At the r²SCAN level, the (170) surface of Al2B2CoMn2 (space group Cmmm) shows a surface energy γ of 2.5 J m⁻².